First-principles data

monoclinic HfO2 (space group P21/c), Mg on Hf's site next to interstitial H by DFT-HSE06 → complex binding energy (E<sub>F</sub> at midgap, > 0 is attractive) 1.08 eV, complex binding energy (E<sub>F</sub> at the CBM, > 0 is attractive) -0.25 eV, complex binding energy (neutral pair from neutral constituents, > 0 is attractive) 4.58 eV
GaInO<sub>4</sub>Zn (space group P2/m, No. 10), N at the O position adjacent to a missing In atom (N<sub>O</sub>–v<sub>In</sub>), ordered alloy by DFT-HSE06 (remark: N_O–v_In(+2) may not be converged; the host may rearrange around N_O(+2); the host may rearrange around v_In(0)) → complex binding energy ((N<sub>O</sub>–v<sub>In</sub>) (q = +2) from N<sub>O</sub> (q = +2) + v<sub>In</sub> (q = 0), > 0 is attractive) 5.99 eV
HfO<sub>4</sub>Zr (space group Pc, No. 7), La at the Zr position adjacent to Ta at the Hf position (La<sub>Zr</sub>–Ta<sub>Hf</sub>), ordered alloy by DFT-HSE06 (remark: the host may rearrange around La_Zr–Ta_Hf(+2); the host may rearrange around La_Zr(+2)) → complex binding energy (Fermi level at the host's own trapped hole's level, > 0 is attractive) -0.07 eV
alpha-quartz SiO2 (space group P3221), C on O's site next to Zr on Si's site by DFT-HSE06 (remark: C_O–Zr_Si(+3) has rearranged away from the named sites; C_O–Zr_Si(+3) may not be converged) → complex binding energy ((C<sub>O</sub>–Zr<sub>Si</sub>) (q = +3) from C<sub>O</sub> (q = +2) + Zr<sub>Si</sub> (q = 0) + h⁺, > 0 is attractive) 2.30 eV
bixbyite In<sub>2</sub>O<sub>3</sub> (space group Ia-3, No. 206), Ge at the In position adjacent to N at the O position (Ge<sub>In</sub>–N<sub>O</sub>) by PBE0 → complex binding energy ((Ge<sub>In</sub>–N<sub>O</sub>) (q = +3) from Ge<sub>In</sub> (q = +1) + N<sub>O</sub> (q = +2), > 0 is attractive) 0.42 eV, complex binding energy ((Ge<sub>In</sub>–N<sub>O</sub>) (q = 0) from Ge<sub>In</sub> (q = +1) + N<sub>O</sub> (q = -1), > 0 is attractive) 0.60 eV
diamond cubic Si (space group Fd-3m), Al on Si's site next to Al on Si's site by DFT-r2SCAN → complex binding energy ((Al<sub>Si</sub>–Al<sub>Si</sub>) (q = -2) from Al<sub>Si</sub> (q = -1) + Al<sub>Si</sub> (q = -1), > 0 is attractive) -0.83 eV
α-Al<sub>2</sub>O<sub>3</sub> (space group R-3c, No. 167), C at the O position adjacent to Si at the Al position (C<sub>O</sub>–Si<sub>Al</sub>) by DFT-HSE06 → complex binding energy (E<sub>F</sub> at midgap, > 0 is attractive) 1.47 eV, complex binding energy (neutral pair from neutral constituents, > 0 is attractive) 5.37 eV
wurtzite GaN (space group P6<sub>3</sub>mc, No. 186), F at the N position adjacent to Si at the Ga position (F<sub>N</sub>–Si<sub>Ga</sub>) by DFT-r2SCAN → complex binding energy ((F<sub>N</sub>–Si<sub>Ga</sub>) (q = +3) from F<sub>N</sub> (q = +2) + Si<sub>Ga</sub> (q = +1), > 0 is attractive) -1.35 eV, complex binding energy ((F<sub>N</sub>–Si<sub>Ga</sub>) (q = +1) from F<sub>N</sub> (q = 0) + Si<sub>Ga</sub> (q = +1), > 0 is attractive) -0.15 eV